Q: What does MACE-MPA-0 (machine-learned potential) give for cubic Mg3Ca in Fm-3m, No. 225?
A: The formation energy is -0.05 eV per atom.

Task: estimate the MS-B86bl result for MoWFe6Si4 in I4/mmm.
Answer: formation energy -0.31 eV per atom

Task: estimate the BEEF-vdW result for hexagonal VW3CN3 in P-6m2, No. 187.
Answer: formation energy -0.39 eV per atom

Task: estimate the DFT (PBEsol) result for rhombohedral SrPbCl4 in R-3m, No. 166 (2/2 superlattice).
Answer: formation energy -1.87 eV per atom

Q: What does r2SCAN meta-GGA give for Ga2B2N2SbAs in Cm?
A: The formation energy is -0.11 eV per atom.

Q: What does DFT (PBEsol) give for orthorhombic ordered Ga0.5Al0.5As0.5Sb0.5 in Pmm2, No. 25?
A: The formation energy is -0.21 eV per atom.

Q: What does DFT (PBEsol) give for rhombohedral ordered Hg0.2Cd0.8S0.2Te0.8 in R3m, No. 160?
A: The formation energy is -0.36 eV per atom.

Q: What does r2SCAN meta-GGA give for Mg5PdZn in P4/mmm?
A: The formation energy is -0.22 eV per atom.

Task: estimate the PET-MAD-S 1.6 (machine-learned potential) result for tetragonal B3P2Sb in P-4m2, No. 115.
Answer: formation energy -0.12 eV per atom

Q: What does PET-OMat-S (machine-learned potential) give for LiTlSSe in Cc?
A: The formation energy is -0.63 eV per atom.

Q: What does DFT (PBEsol) give for Mo4AsP7 in P3m1?
A: The formation energy is -0.51 eV per atom.

Q: What does r2SCAN meta-GGA give for monoclinic SbTe2Se3 in Pm, No. 6?
A: The formation energy is -0.03 eV per atom.

Task: estimate the rMS-RPBEl result for tetragonal YScPt in P4/nmm, No. 129.
Answer: formation energy -0.90 eV per atom

Q: What does HSE06 hybrid DFT give for Na2LiSbS4 in P-42m?
A: The formation energy is -0.85 eV per atom.

Q: What does HSE06 hybrid DFT give for tetragonal Zr3C2N in I4/mmm, No. 139?
A: The formation energy is -1.34 eV per atom.

Task: estimate the SCAN+rVV10 result for tetragonal Ca2Sc2O5 in P4/mmm, No. 123.
Answer: formation energy -3.46 eV per atom